rubidium yttrium neptunium oxide Rb4YNp3O12 [Im-3m, no. 229] by r2SCAN => computed fundamental gap including spin–orbit effects 0.19 eV
K3Y3PuS8 [R-3m] by r2SCAN+rVV10 => average Bader charge of K 0.82 e, average Bader charge of Y 2.04 e, average Bader charge of Pu 1.97 e, average Bader charge of S -1.32 e
P1 Rh4 Si1 [R-3m, no. 166] by r2SCAN => K0 235 GPa
CaScPt2Ga2 [P-3m1] by r2SCAN => average Bader charge of Ca 1.45 e, average Bader charge of Sc 1.65 e, average Bader charge of Pt -1.66 e, average Bader charge of Ga 0.11 e